LaRh<sub>2</sub>SbAs (100) surface [P4/nmm], 6.6 Å thick film | DFT (LDA) | work function 4.21 eV
Nb2VGa3F18 [P-1] | DFT-r2SCAN (remark: doubtful: it includes the strain energy of another functional's geometry) | formation energy -2.85 eV per atom
MgCrO<sub>3</sub> (10-11) surface [R-3], 8.2 Å thick film | DFT-r2SCAN | net magnetic moment 0.40 μB per atom
MoCrP<sub>4</sub> [Cm] | PET-OMat-S (machine-learned potential) | bulk modulus 158 GPa
CaAgGe2 [Pnma], (001) surface, 11.1 Å film | DFT-HSE06 (remark: doubtful: it includes the strain energy of another functional's geometry) | surface energy 0.42 J/m²
Sn<sub>3</sub>Se<sub>4</sub> [R-3m] | vdW-DF-C09 | density of states within about 0.4 eV of the Fermi level 0.457 states/eV per atom
Li<sub>2</sub>In<sub>2</sub>STe<sub>3</sub> [C2], neutral missing tellurium atom (site 2 of 2), 32-atom supercell, referenced to the pure elements | MACE-MPA-0 (machine-learned potential) | formation energy 1.98 eV
Zr<sub>4</sub>VN<sub>4</sub> (110) surface [I4/m], 9.8 Å thick film | PET-OMat-S (machine-learned potential) | surface energy 2.24 J/m²
Pd<sub>3</sub>Al [P4/mbm], neutral missing palladium atom (13-fold site), 32 atoms per supercell | optB88-vdW | density of states within about 0.4 eV of the Fermi level 0.548 states/eV per atom
SrCa<sub>4</sub>S<sub>5</sub> (110) surface [C2/m], 11.4 Å thick film | HISS | calculated band gap 3.25 eV
Ir<sub>3</sub>Co (100) surface [I4/mmm], 3.7 Å thick film | DFT-r2SCAN | density of states within about 0.2 eV of the Fermi level 1.060 states/eV per atom | spin polarisation near the Fermi level -23.20 % | largest spin moment on one atom 2.207 μB
As<sub>4</sub>S<sub>3</sub>O [P1] | HSE06+D3(BJ) | formation energy -0.25 eV per atom
TiPdIn [P-62m] | DFT-PBEsol | density of states within about 0.2 eV of the Fermi level 0.743 states/eV per atom | spin polarisation near the Fermi level -7.85 % | largest spin moment on one atom 0.130 μB
RbAlSe<sub>2</sub> [C2/c] | DFT-PBEsol | mean electron effective mass 0.25 electron masses
Ca<sub>2</sub>ZrPt<sub>3</sub>Ge<sub>4</sub> [P-4m2], neutral missing platinum atom (8-fold site), 30-atom supercell, referenced to the pure elements | r2SCAN+SOC | formation energy 2.68 eV
Sc<sub>8</sub>FeCu<sub>2</sub> [C2/m] | DFT-r2SCAN | volume 19.8 Å³ per atom